When a (010) slab of VW₄Si₁₀ [Fmmm] (film thickness 7.8 Å) is calculated with N12 (remark: doubtful: it includes the strain energy of another functional's geometry), the specific surface energy is 3.01 J/m2. When a neutral lithium interstitial defect in Al₄N₂PAs [P3m1] (32-atom host supercell, chemical potentials taken from the elemental phases) is calculated with DFT (r2SCAN), the ΔEf is 0.78 eV. We ran SevenNet-l3i5 (machine-learned potential) on Mn₄GaAl [Cmmm] (remark: doubtful: it relaxed to a cell whose proportions differ from the given one's by over 8%) and found that its compression modulus is 120 GPa. When Cu substituting for Si in In2Si2O7 [Fd-3m] (1 in 8) is calculated with hybrid DFT (HSE06), the theoretical energy of the lowest unoccupied state relative to the highest occupied state is 1.351 eV, the net magnetic moment of the simulation cell (spin only) is 1 Bohr magnetons and the highest spin moment of any atom is 0.537 Bohr magnetons. When a phosphorus dopant on a silicon site (site 2 of 6) in GeSi₃C₃Sn [P3m1] (16.7% P-doped) is calculated with hybrid DFT (HSE06), the N(E) within ~0.4 eV of EF is 0.101 states/eV per atom. When a (101̄0) slab of ZrCoC [P6̄2m] (film thickness 15.4 Å) is calculated with PBEsol+DMFT, the maximum long-time d-shell magnetic moment in the paramagnetic phase is 0.566 Bohr magnetons, the largest instantaneous d-shell magnetic moment is 1.551 Bohr magnetons and the m*/m_band is 1.687. We ran r2SCAN+SOC on an iodine dopant on a sulfur site (2-fold site) in InAlS₂ [C2/m] (1/16 substitution) and found that its N(E) within ~0.4 eV of EF is 0.053 states/eV per atom. We ran LDA+SOC on a (110) slab of V₃W [Fm3̄m] (film thickness 10.6 Å) and found that its WF is 5.04 eV. We ran SCAN+rVV10 on CdHg₂STe₂ [Imm2] and found that its theoretical band-gap energy is 0.00 eV. When a neutral rhodium-on-platinum antisite defect (site 5 of 5) in WRhPt₁₄ [P4/mmm] (32-atom host supercell, chemical potentials taken from the elemental phases) is calculated with GAM (remark: doubtful: it includes the strain energy of another functional's geometry), the ΔEf is -0.05 eV. When the (110) surface of AuSnInSe3 [Cmcm] (11.5 Å film) is calculated with HISS+SOC, the valence band maximum below the vacuum level is 5.87 eV. When a (101) slab of CaCu₈As₄ [I4/m] (film thickness 3.6 Å) is calculated with DFT (r2SCAN), the theoretical band-gap energy is 0.00 eV.